First-principles data

Compound & Space group & Functional & Result \\
\hline
praseodymium thulium sulfide PrTmS3 & P2_1/m & r2SCAN & average Bader volume of Pr 19.2 Å^3; average Bader volume of Tm 14.4 Å^3; average Bader volume of S 27.1 Å^3 \\
V2Rh2Pd & P4/mbm & r2SCAN & average Bader volume of V 9.6 Å^3; average Bader volume of Rh 17.0 Å^3; average Bader volume of Pd 17.7 Å^3 \\
barium copper zinc phosphide Ba3Cu2Zn2P4 & P-3m1 & r2SCAN & average Bader volume of Ba 25.9 Å^3; average Bader volume of Cu 17.0 Å^3; average Bader volume of Zn 15.1 Å^3; average Bader volume of P 27.2 Å^3 \\
CaCu4P2 & P42/mnm & r2SCAN & average Bader volume of Ca 12.2 Å^3; average Bader volume of Cu 12.3 Å^3; average Bader volume of P 19.0 Å^3 \\
ZrNb2Mo intermetallic & P4/mmm & r2SCAN & average Bader volume of Zr 17.4 Å^3; average Bader volume of Nb 18.9 Å^3; average Bader volume of Mo 18.9 Å^3 \\
Nb4AlC2As & P-6m2 & r2SCAN & average Bader volume of Nb 13.7 Å^3; average Bader volume of Al 19.0 Å^3; average Bader volume of C 11.5 Å^3; average Bader volume of As 19.4 Å^3 \\
Fe4O2(O3)(AsO4)3(O2)2 & Cmm2 & r2SCAN+U & average Bader volume of Fe 9.5 Å^3; average Bader volume of As 7.7 Å^3; average Bader volume of O 16.7 Å^3 \\
ZrRh6Zn5 & Cmmm & r2SCAN & average Bader volume of Zr 11.6 Å^3; average Bader volume of Rh 16.9 Å^3; average Bader volume of Zn 10.9 Å^3 \\